Calculated properties

formula; symmetry; case; method; remark; E_form [eV]
YHSe2; -; neutral Se vacancy (3-fold site) in a sheet, 32-atom cell, from the pure elements; PBEsol; -; 1.28
Pd5PtLa8; I-4, #82; neutral Pd vacancy (site 1 of 2), 28-atom cell, from the pure elements; r2SCAN+SOC; doubtful: it includes the strain energy of another functional's geometry; 1.77
Ga3Ba4Ge; Pmm2, #25; neutral Ge vacancy, 32-atom cell, from the pure elements; SOGGA11; doubtful: it includes the strain energy of another functional's geometry; 1.92
ZrHf5N4O6; Cm, #8; neutral N vacancy (site 1 of 4), 32-atom cell, from the pure elements; PBEsol; -; 4.57